Crystal  Symmetry  Functional  Magnetization M [μ_B/atom]
CaCo3As8O16  P2/m  r2SCAN+U  0.1
Ca2As2O7  C2, #5  r2SCAN+rVV10  0.0
Sr2LuNbO6  P21/c, #14  r2SCAN  0.0
Ti6Co7Al16  Fm-3m, #225  r2SCAN  0.1
Be2GaGeSiN5  C2, #5  r2SCAN  0.0
SnGeO3  P-31m, #162  r2SCAN  0.0
Zn11Mn6Fe6O32  R-3m, #166  r2SCAN+U  0.0
Y2BiO2  I4/mmm, #139  r2SCAN+D4  0.0